crystal; space group; case; theory; calculated band gap [eV]
V3Cu2; I4/mmm; at 4 GPa; r2SCAN meta-GGA; 0.00
Mg2PdNi; P4/mmm; -; DFT-LDA; 0.00